{"formula": "BN", "sg": "F-43m, No. 216", "case": "Zn at an interstitial site (Zn(i)), neutral", "xc": "r2SCAN meta-GGA", "distance between Zn and its 4th closest N neighbour [Å]": 1.85, "Zn–N stretching force constant for the 4th nearest N atom [eV/Å²]": 15.7}